{"formula": "CoSr2I6", "sg": "C2/m", "xc": "r²SCAN+rVV10", "mean distance from the Sr site to its 6 nearest neighbours [Å]": 3.367}
{"formula": "Cu5AgSi", "sg": "P4/mmm", "xc": "DFT (PBEsol)", "bulk modulus [GPa]": 141}